Calculated properties

When Ga4SbAs3 (space group R3m, No. 160) is calculated with DFT-PBE, the V/N is 25.3 Å3/atom.
When BaPbSn2O6 (space group Amm2) (+1% biaxial strain in the (001) plane) is calculated with SevenNet-l3i5 (machine-learned potential), the V/N is 14.7 Å3/atom.
We ran DFT-PBE on MnCoB2 (space group Pmn2_1, No. 31) (ε_[001] = -1.2%, uniaxial) and found that its V/N is 8.0 Å3/atom.
When TaPtS4 (space group P2/m) (at 1 GPa) is calculated with optB88-vdW, the V/N is 19.7 Å3/atom.